Hg3STeSe (Cc)
functional: Stillinger-Weber (force field)
bulk modulus: 52 GPa

Sr2PtPd (Fm-3m)
functional: r2SCAN meta-GGA
bulk modulus: 55 GPa

Bi3SbO2S4 (Cm)
functional: MACE-MPA-0+D3(BJ) (machine-learned potential)
bulk modulus: 45 GPa

ordered InP0.25As0.25Sb0.5 (Amm2)
functional: HSE06 hybrid DFT
bulk modulus: 52 GPa

RuPt3 (Pm-3m)
functional: r2SCAN meta-GGA
bulk modulus: 289 GPa

TiAu3 (P4/mmm)
functional: EAM (force field)
bulk modulus: 141 GPa

BaV2P2 (I4/mmm)
functional: DFT (PBEsol)
bulk modulus: 89 GPa

AuPd2Zn (P4/mmm)
functional: DFT (PBEsol)
bulk modulus: 174 GPa

TiFeCo3Au (R3m)
functional: EAM (force field)
bulk modulus: 176 GPa

Zr2PtIrSi2 (Pmn21)
functional: r2SCAN meta-GGA
bulk modulus: 207 GPa

Cs3Ga3Sb2AsH3 (R3)
functional: optB88-vdW
bulk modulus: 27 GPa

NbW5Ta2 (I4/mmm)
functional: DFT (PBEsol)
bulk modulus: 277 GPa